formula  system  functional  remark  result
Ga-O bond-breaking step in the wet etch of Ga(OH)₂(H₂O)-OSi(OH)₃ (cluster model of Ga silicate) by aqueous H₂O₂ (O-O bond retained)  1 M etchant, 3 more waters treated explicitly, bond from the metal to the incoming group forms first  ωB97M-V/SMD//B3LYP-D4  this method missed its lab check; includes the metal's uptake of water; the metal may hold too few waters; forms with a further bridge, which can be much lower, were left out  electronic energy ΔE of the prereaction complex referenced to the free reactants -86.9 kJ mol⁻¹; ΔE‡_el (separated reactants → TS1, Ga-O bond formation) -62.8 kJ mol⁻¹; electronic energy ΔE of intermediate 1 (bond unbroken, new ligand other than H₂O on the metal centre) with respect to the free reactants -64.8 kJ mol⁻¹; ΔE(TS2, 2 H transfers) relative to separated reactants -40.7 kJ mol⁻¹; ΔE_elec (separated reactants → Int2, bond intact, new metal-bound group other than H2O) -67.7 kJ mol⁻¹; third transition-state electronic energy for 2 hydrogen transfers, referenced to infinitely separated reactants -36.7 kJ mol⁻¹
HF/H₃PO₄ attack on the Si–N bond of Si(OSiH₃)₂(NH₂)–NHSiH₃ (SiON cluster model) in water  with 3 extra water molecules treated explicitly, 1 mol L⁻¹ preassembled etchant, via an associative pathway  ωB97M-V/SMD//B3LYP-D4  this method missed its lab check  electronic energy ΔE of the prereaction complex referenced to the free reactants -65.4 kJ mol⁻¹; ΔE‡_el (separated reactants → TS1, Si-O bond formation) -64.6 kJ mol⁻¹; electronic energy ΔE of the first intermediate (an adduct) with the separated reactants as zero -102.9 kJ mol⁻¹; ΔE(TS2, 2 H transfers) relative to separated reactants -70.4 kJ mol⁻¹; electronic energy of the second intermediate (adduct) relative to the isolated reactants -105.3 kJ mol⁻¹; E_rel(TS3) vs. separated reactants, Si-F forming, one H transferred -79.4 kJ mol⁻¹
the aqueous cleavage of the Si-O bond of Si(C6H5)(OH)2-OSiH3 (a cluster model of a low-k film or a silane's monolayer) by HF  3 further explicit waters, etchant at 1 mol/L, associative path  ωB97M-V/SMD//B3LYP-D4  this method missed its lab check  electronic energy ΔE of the prereaction complex referenced to the free reactants -36.7 kJ mol⁻¹; ΔE‡_el (separated reactants → TS1, Si-F bond formation) -12.6 kJ mol⁻¹; electronic energy ΔE of the first intermediate (an adduct) with the separated reactants as zero -27.0 kJ mol⁻¹; ΔE_elec of the H-transfer transition state TS2 vs. separated reactants -24.8 kJ mol⁻¹; electronic energy of the second intermediate (adduct) relative to the isolated reactants -28.5 kJ mol⁻¹; electronic energy of the silicon–oxygen bond cleavage transition state (TS3) referenced to the infinitely separated reactants -22.3 kJ mol⁻¹
reaction of SiH(OH)₂-NHSiH₃ (Si3N4 cluster model) with two HF in water to break the Si–N bond  with 3 extra water molecules treated explicitly, 1 mol L⁻¹ preassembled etchant, via an associative pathway  ωB97M-V/SMD//B3LYP-D4  this method missed its lab check  electronic energy ΔE of the prereaction complex referenced to the free reactants -43.2 kJ mol⁻¹; ΔE‡_el (separated reactants → TS1, Si-F bond formation) -22.2 kJ mol⁻¹; electronic energy of the intermediate adduct with respect to the isolated reactants -92.0 kJ mol⁻¹; electronic energy of TS2 (Si-N bond cleavage) relative to the separated reactants -69.0 kJ mol⁻¹; electronic energy of the product complex relative to the isolated reactants -116.7 kJ mol⁻¹
the aqueous cleavage of the Si-O bond of SiF3-OSi(OH)3 (a cluster model of SiO2) by acid hydrolysis with H3O⁺  2 further explicit waters, etchant at 1 mol/L, associative path  ωB97M-V/SMD//B3LYP-D4  this method missed its lab check; probably too high, as the hydronium must stay beside the bond  electronic energy ΔE of the prereaction complex referenced to the free reactants -33.7 kJ mol⁻¹; ΔE‡_el (separated reactants → TS1, Si-O bond formation) -25.2 kJ mol⁻¹; electronic energy ΔE of the first intermediate (an adduct) with the separated reactants as zero -29.2 kJ mol⁻¹; second-transition-state electronic energy ΔE measured from the isolated reactants (Si–O bond making) -5.1 kJ mol⁻¹; electronic energy of the second intermediate (adduct) relative to the isolated reactants -20.6 kJ mol⁻¹; electronic energy of the hydrogen-transfer transition state (TS3) referenced to the infinitely separated reactants -11.7 kJ mol⁻¹
Ga–O bond cleavage in Ga(OH)₂(H₂O)-OGa(OH)₂(H₂O) (a cluster model of Ga₂O₃) by HCl in aqueous solution  3 more waters included explicitly, 1 mol dm⁻³ etchant with its components already associated, metal first takes up the new ligand  ωB97M-V/SMD//B3LYP-D4  this method missed its lab check; includes the metal's uptake of water; the metal may hold too few waters; forms with a further bridge, which can be much lower, were left out  electronic energy ΔE of the prereaction complex referenced to the free reactants -123.1 kJ mol⁻¹; TS1 electronic energy relative to infinitely separated reactants (Ga-Cl bond forming, H transferring) -107.6 kJ mol⁻¹
oxidation of the Ge–Sn bond in the GeSn cluster model GeF₃-SnH₃ by HO₂⁻ in water  multistep oxidation in 1 M etchant with 3 extra explicit solvent waters  ωB97M-V/SMD//B3LYP-D4  this method missed its lab check  electronic energy ΔE of the prereaction complex referenced to the free reactants 5.4 kJ mol⁻¹; electronic energy ΔE of the first intermediate (an adduct) with the separated reactants as zero -41.5 kJ mol⁻¹; electronic energy of the second intermediate (adduct) relative to the isolated reactants -87.7 kJ mol⁻¹; electronic energy of the germanium–oxygen bond cleavage transition state (TS3) referenced to the infinitely separated reactants -82.5 kJ mol⁻¹; IM3 adduct electronic energy (vs. free reactants) -102.7 kJ mol⁻¹; electronic energy of the fourth transition state relative to the separated reactants (Sn-O forms, Ge-Sn breaks and Ge-O breaks) -49.8 kJ/mol
oxidation of the Si–Ge bond in the SiGe cluster model SiH₂(GeH₃)-GeH₃ by HO₂⁻ in water  multistep oxidation in 1 M etchant with 4 extra explicit solvent waters  ωB97M-V/SMD//B3LYP-D4  this method missed its lab check  electronic energy ΔE of the prereaction complex referenced to the free reactants -24.6 kJ mol⁻¹; ΔE‡_el (separated reactants → TS1, Si-O bond formation) -21.3 kJ mol⁻¹; electronic energy of the intermediate adduct with respect to the isolated reactants -35.1 kJ mol⁻¹; electronic energy of the second transition state relative to the separated reactants, Ge-O forms, Si-Ge breaks, O-O breaks and H transfer 1.2 kJ mol⁻¹; electronic energy of the product complex relative to the isolated reactants -472.4 kJ mol⁻¹
aqueous In-P scission with OH⁻ as the etching species (In(OH)₂(H₂O)-PH₂ cluster for InP)  microsolvated by 2 additional H2O, c(etchant) = 1 mol/L, bond hydrolysis  ωB97M-V/SMD//B3LYP-D4  this method missed its lab check; includes the metal's uptake of water; the metal may hold too few waters  electronic energy ΔE of the prereaction complex referenced to the free reactants -114.4 kJ mol⁻¹; electronic energy of the first transition state relative to the separated reactants (In-P breaks) -5.4 kJ/mol; electronic energy of the intermediate relative to the separated reactants (with the bond broken and no new group other than water on the metal) -12.6 kJ/mol; ΔE_elec of the H-transfer transition state TS2 vs. separated reactants 0.5 kJ mol⁻¹; electronic energy of the product complex relative to the isolated reactants -64.3 kJ mol⁻¹
the aqueous cleavage of the Cd-Se bond of Cd(OH)(H2O)2-SeH (a cluster model of CdSe) by HF  3 further explicit waters, etchant at 1 mol/L, a path on which the metal first binds the new group  ωB97M-V/SMD//B3LYP-D4  this method missed its lab check; includes the metal's uptake of water; the metal may hold too few waters  electronic energy ΔE of the prereaction complex referenced to the free reactants -107.6 kJ mol⁻¹; ΔE‡_el (separated reactants → TS1, Cd-F bond formation) -100.0 kJ mol⁻¹; electronic energy ΔE of the intact-bond intermediate with a new non-aqua ligand on the metal, measured from the isolated reactants -113.4 kJ mol⁻¹; electronic energy of the second transition state relative to the separated reactants (Cd-O forms and Cd-Se breaks) -49.0 kJ/mol; electronic energy of the product complex relative to the isolated reactants -60.2 kJ mol⁻¹
aqueous-phase reaction of H2O with SiF₃-SiH₂OH (Si cluster model) that breaks the Si-Si bond  associative mechanism, in pure water, 3 extra water molecules treated explicitly  ωB97M-V/SMD//B3LYP-D4  this method missed its lab check  electronic energy ΔE of the prereaction complex referenced to the free reactants -38.8 kJ mol⁻¹; TS1 electronic energy relative to infinitely separated reactants (Si-O bond forming, H transferring) -19.1 kJ mol⁻¹; electronic energy ΔE of the first intermediate (an adduct) with the separated reactants as zero -50.7 kJ mol⁻¹; relative electronic energy of TS2 (Si–Si scission, separated reactants = 0) 34.7 kJ mol⁻¹; E_el(INT2, bond cleaved, new group on the center) − E_el(separated reactants) 23.8 kJ mol⁻¹; third transition-state electronic energy for 2 hydrogen transfers, referenced to infinitely separated reactants 37.6 kJ mol⁻¹
Si-N cleavage reaction in silicon nitride wet etching by aqueous H₂F₃⁻ (model cluster SiH(OH)₂-NHSiH₃)  3 extra explicit H2O, [etchant] = 1 M, associative pathway  ωB97M-V/SMD//B3LYP-D4  this method missed its lab check  electronic energy ΔE of the prereaction complex referenced to the free reactants -47.5 kJ mol⁻¹; TS1 electronic energy relative to infinitely separated reactants (Si-F bond forming, H transferring) -24.1 kJ mol⁻¹; electronic energy of the intermediate adduct with respect to the isolated reactants -93.4 kJ mol⁻¹; electronic energy of TS2 (Si-N bond cleavage) relative to the separated reactants -89.9 kJ mol⁻¹; electronic energy of the product complex relative to the isolated reactants -110.4 kJ mol⁻¹
reaction in which HF₂⁻, accompanied by NH₄⁺, splits the Si–N bond of the silicon nitride model fragment Si(NHSiH₃)(NH₂)₂-NHSiH₃ in an aqueous medium  with 3 extra water molecules treated explicitly, 1 mol L⁻¹ preassembled etchant, via an associative pathway  ωB97M-V/SMD//B3LYP-D4  this method missed its lab check  electronic energy ΔE of the prereaction complex referenced to the free reactants -54.2 kJ mol⁻¹; ΔE‡_el (separated reactants → TS1, Si-F bond formation) -58.0 kJ mol⁻¹; electronic energy ΔE of the first intermediate (an adduct) with the separated reactants as zero -112.8 kJ mol⁻¹; ΔE_elec of the H-transfer transition state TS2 vs. separated reactants -92.3 kJ mol⁻¹; electronic energy of the second intermediate (adduct) relative to the isolated reactants -108.9 kJ mol⁻¹; E_el(TS3, Si–F forming) − E_el(separated reactants) -69.2 kJ mol⁻¹
H₃PO₄-assisted Si(OH)₃-NHSiF₃ + H2O reaction (aqueous Si–N cleavage, silicon nitride cluster model)  3 extra explicit H2O, [etchant] = 1 M, associative pathway  ωB97M-V/SMD//B3LYP-D4  this method missed its lab check  electronic energy ΔE of the prereaction complex referenced to the free reactants -49.2 kJ mol⁻¹; TS1 electronic energy relative to infinitely separated reactants (Si-O bond forming, H transferring) 7.0 kJ mol⁻¹; electronic energy ΔE of the first intermediate (an adduct) with the separated reactants as zero -22.5 kJ mol⁻¹; ΔE_elec of the H-transfer transition state TS2 vs. separated reactants -20.5 kJ mol⁻¹; electronic energy of the second intermediate (adduct) relative to the isolated reactants -27.8 kJ mol⁻¹; electronic energy of the silicon–nitrogen bond cleavage transition state (TS3) referenced to the infinitely separated reactants -23.2 kJ mol⁻¹
aqueous H₂O₂/HCl oxidation of the edge Si(OH)F-Si bond on an H-terminated Si10 cage representing Si(100)  3 extra explicit H2O, preassociated etchant at 1 mol/L, multistep oxidation  ωB97M-V/SMD//B3LYP-D4  this method missed its lab check  electronic energy ΔE of the prereaction complex referenced to the free reactants -43.7 kJ mol⁻¹; ΔE_el(separated reactants → TS1, Si–O formation + 2 H transfers) 1.5 kJ mol⁻¹; electronic energy of the intermediate adduct with respect to the isolated reactants -1.5 kJ mol⁻¹; electronic energy of the second transition state relative to the separated reactants (Si-O forms, Si-Si breaks, O-O breaks and 2 H transfers) 22.4 kJ/mol; electronic energy of the product complex relative to the isolated reactants -574.8 kJ mol⁻¹
aqueous reaction of H₃PO₄ with Si(OH)₃–NHSiH₃ (a molecular model of silicon nitride) to cleave the Si–N linkage  6 extra explicit H2O, [etchant] = 1 M, associative pathway  ωB97M-V/SMD//B3LYP-D4  this method missed its lab check  electronic energy ΔE of the prereaction complex referenced to the free reactants -55.9 kJ mol⁻¹; ΔE‡_el (separated reactants → TS1, Si-O bond formation) -43.0 kJ mol⁻¹; electronic energy of the intermediate adduct with respect to the isolated reactants -84.1 kJ mol⁻¹; electronic energy of TS2 (Si-N bond cleavage) relative to the separated reactants -60.4 kJ mol⁻¹; electronic energy of the product complex relative to the isolated reactants -105.2 kJ mol⁻¹